{"compound": "CaMg5Pd2", "space_group": "Amm2", "method": "DFT (PBEsol)", "crystal density [g/cm^3]": 3.68, "density of states at the Fermi level [per eV per atom]": 0.50}